DFT results

[r2SCAN] melilite-type Na2ZnV2O7: elongation of the Wulff polyhedron = 1, Wulff shape flatness = 2.21, weighted surface energy of the Wulff shape = 0.45 J/m^2, E_f of a 5 nm nanoparticle = -2.288 eV per atom
[r2SCAN] orthorhombic yttrium nickelate: elongation of the Wulff polyhedron = 1.04, Wulff shape flatness = 1, weighted surface energy of the Wulff shape = 1.493 J/m^2, E_f of a 5 nm nanoparticle = -2.397 eV per atom, equilibrium crystal shape (ECS) sphericity Ψ = 0.93
[r²SCAN+U] La2MgNiO6 in R-3, no. 148: elongation of the Wulff polyhedron = 1, Wulff shape flatness = 1.011, percentage of total facet area from the dominant form in the equilibrium morphology = 48 %, weighted surface energy of the Wulff shape = 1.41 J/m^2, E_f of a 5 nm nanoparticle = -2.699 eV per atom, equilibrium crystal shape (ECS) sphericity Ψ = 0.92
[r2SCAN] Hf3Nb2Ga3 in P63/mcm, no. 193: elongation of the Wulff polyhedron = 1, Wulff shape flatness = 1, percentage of total facet area from the dominant form in the equilibrium morphology = 31 %, weighted surface energy of the Wulff shape = 2.22 J/m^2, E_f of a 5 nm nanoparticle = -0.221 eV per atom, equilibrium crystal shape (ECS) sphericity Ψ = 0.97
[r²SCAN+rVV10] BaYTl2 in P4/mmm, no. 123: elongation of the Wulff polyhedron = 1, Wulff shape flatness = 1.051, percentage of total facet area from the dominant form in the equilibrium morphology = 26 %, weighted surface energy of the Wulff shape = 0.78 J/m^2, E_f of a 5 nm nanoparticle = -0.329 eV per atom, equilibrium crystal shape (ECS) sphericity Ψ = 0.95
[r2SCAN] HfZr3 in P63/mmc: elongation of the Wulff polyhedron = 1.06, Wulff shape flatness = 1, percentage of total facet area from the dominant form in the equilibrium morphology = 44 %, weighted surface energy of the Wulff shape = 1.85 J/m^2, E_f of a 5 nm nanoparticle = 0.341 eV per atom, equilibrium crystal shape (ECS) sphericity Ψ = 0.97
[r2SCAN] ScCr6Ge6 in Amm2, no. 38: elongation of the Wulff polyhedron = 1.05, Wulff shape flatness = 1.058, percentage of total facet area from the dominant form in the equilibrium morphology = 24 %, weighted surface energy of the Wulff shape = 1.35 J/m^2, E_f of a 5 nm nanoparticle = -0.005 eV per atom, equilibrium crystal shape (ECS) sphericity Ψ = 0.95
[r2SCAN] Sr3Fe2O5 in Immm, no. 71: elongation of the Wulff polyhedron = 1.01, Wulff shape flatness = 1.16, percentage of total facet area from the dominant form in the equilibrium morphology = 39 %, weighted surface energy of the Wulff shape = 0.85 J/m^2, E_f of a 5 nm nanoparticle = -2.289 eV per atom, equilibrium crystal shape (ECS) sphericity Ψ = 0.88
[r²SCAN+rVV10] Tl5Te3 in I4/mcm, no. 140: elongation of the Wulff polyhedron = 1, Wulff shape flatness = 1.058, percentage of total facet area from the dominant form in the equilibrium morphology = 33 %, weighted surface energy of the Wulff shape = 0.37 J/m^2, E_f of a 5 nm nanoparticle = -0.247 eV per atom, equilibrium crystal shape (ECS) sphericity Ψ = 0.97
[r²SCAN+rVV10] Mg2HgCdS4 in I-42m, no. 121: elongation of the Wulff polyhedron = 1, Wulff shape flatness = 1.02, percentage of total facet area from the dominant form in the equilibrium morphology = 67 %, weighted surface energy of the Wulff shape = 0.619 J/m^2, E_f of a 5 nm nanoparticle = -0.940 eV per atom, equilibrium crystal shape (ECS) sphericity Ψ = 0.91
[r2SCAN] PbIr2O6 in P-31m, no. 162: elongation of the Wulff polyhedron = 1, Wulff shape flatness = 2.17, percentage of total facet area from the dominant form in the equilibrium morphology = 69 %, weighted surface energy of the Wulff shape = 0.63 J/m^2, E_f of a 5 nm nanoparticle = -0.841 eV per atom, equilibrium crystal shape (ECS) sphericity Ψ = 0.83
[r2SCAN] Ta5Ge3 in I4/mcm, no. 140: elongation of the Wulff polyhedron = 1, Wulff shape flatness = 1.23, percentage of total facet area from the dominant form in the equilibrium morphology = 29.7 %, weighted surface energy of the Wulff shape = 2.10 J/m^2, E_f of a 5 nm nanoparticle = -0.129 eV per atom, equilibrium crystal shape (ECS) sphericity Ψ = 0.97
[r2SCAN] CeCoGe in P4/nmm, no. 129: elongation of the Wulff polyhedron = 1, Wulff shape flatness = 2.046, percentage of total facet area from the dominant form in the equilibrium morphology = 51 %, weighted surface energy of the Wulff shape = 0.85 J/m^2, E_f of a 5 nm nanoparticle = -0.430 eV per atom
[r2SCAN] Cu2SBr in I-42d: elongation of the Wulff polyhedron = 1.08, Wulff shape flatness = 1, percentage of total facet area from the dominant form in the equilibrium morphology = 30 %, weighted surface energy of the Wulff shape = 0.36 J/m^2, E_f of a 5 nm nanoparticle = -0.289 eV per atom, equilibrium crystal shape (ECS) sphericity Ψ = 0.96
[r²SCAN+U] Cr2TeO6 in P42/mnm, no. 136: elongation of the Wulff polyhedron = 1.18, Wulff shape flatness = 1, weighted surface energy of the Wulff shape = 1.52 J/m^2, E_f of a 5 nm nanoparticle = -1.777 eV per atom
[r2SCAN] Hf3Cu2Ge3 in Cmcm, no. 63: elongation of the Wulff polyhedron = 1.01, Wulff shape flatness = 1.083, percentage of total facet area from the dominant form in the equilibrium morphology = 33 %, weighted surface energy of the Wulff shape = 1.61 J/m^2, E_f of a 5 nm nanoparticle = -0.347 eV per atom, equilibrium crystal shape (ECS) sphericity Ψ = 0.93